Computed values

compound, system, theory, remark, solute contribution to the specific grain boundary resistance [fΩ m²], specific resistance [fΩ m²], R̄ [%], Landauer G/A [×10¹⁵ S/m²]
C-doped Σ13 (510)[001] symmetric tilt grain boundary of bcc Mo, "interstitial, 3.95 solute atoms per nm²", LAK + Landauer transport, the same calculation in r2SCAN missed its lab check on pure metals' clean boundaries; may not be converged, 0.343, 0.968, 53.6, 0.5538
F-decorated Σ9 (221)[1-10] symmetric tilt grain boundary in fcc Cu, "substituting for Cu, 5.21 solute atoms per nm²", r2SCAN + Landauer transport, this method missed its lab check on pure metals' clean boundaries; the solute changed the boundary's structure, 0.517, 0.766, 46.6, 0.6088
F at the (10-12)[1-210] symmetric tilt grain boundary in hcp Ru, "substituting for Ru, 2.92 solute atoms per nm²", PBEsol + Landauer transport, the same calculation in r2SCAN missed its lab check on pure metals' clean boundaries, 0.137, 0.680, 54.1, 0.7951
cobalt replacing ruthenium at a Σ5 (310)[001] symmetrical tilt boundary in CsCl-structured RuAl, 3.55 solute atoms per nm², LDA + Landauer transport, the same calculation in r2SCAN missed its lab check on pure metals' clean boundaries; what a magnetic solute adds depends strongly on the functional; may not be converged, -0.19, 2.03, 72.8, 0.3580
S-decorated Σ9 (221)[1-10] symmetric tilt grain boundary in fcc Ir, "substituting for Ir, 1.13 solute atoms per nm²", PBEsol + spin-orbit coupling + Landauer transport, the same calculation in r2SCAN missed its lab check on pure metals' clean boundaries; may not be converged, 0.036, 0.708, 57.0, 0.8053